First-principles data

## slab model of the tetragonal ZrO2 (101) surface (P42/nmc, free-standing, 5 cation layers), planes indexed using lattice constants 3.6, 3.6, 5.2 Å, after adsorption of 1 H2O on each face of the 45 Å² cell
r²SCAN on r²SCAN+rVV10 geometries results
remark: the same calculation in r2SCAN+rVV10 missed its lab check
surface energy γ (mean of both faces, relative to the crystal and free H2O at 0 K): 0.67 J/m²
[E(slab + n H2O) − E(bare slab) − n E(H2O)]/n: -1.616 eV

## freestanding HfO2 membrane with (100) faces and 6 cation layers, derived from the polar oIII polymorph (Pca2_1), polar c axis, coverage of 2 HF per 25 Å² on each face
r²SCAN on r²SCAN+rVV10 geometries results
remark: not checked against measurements
surface energy γ (mean of both faces, relative to the crystal and free HF at 0 K): -0.94 J/m²
energy measured from the monoclinic (P21/c) bulk and a reservoir of free HF at 0 K: -186.6 meV per cation
E(parent bulk) − E(monoclinic P21/c bulk): 61.7 meV per cation
[E(slab + n HF) − E(bare slab) − n E(HF)]/n: -2.087 eV

## freestanding (-111)-oriented monoclinic Hf0.5Zr0.5O2 (P21/c) thin film with a thickness of 6 cation layers, Hf planes alternating with Zr planes, no capping or adsorbates
r²SCAN+rVV10 results
remark: not checked against measurements
surface energy γ (mean of both faces): 1.43 J/m²
energy measured from that of the bulk P21/c monoclinic structure: 326.7 meV per cation
vacuum-level difference ΔE_vac between the two sides (absolute value): 0.01 eV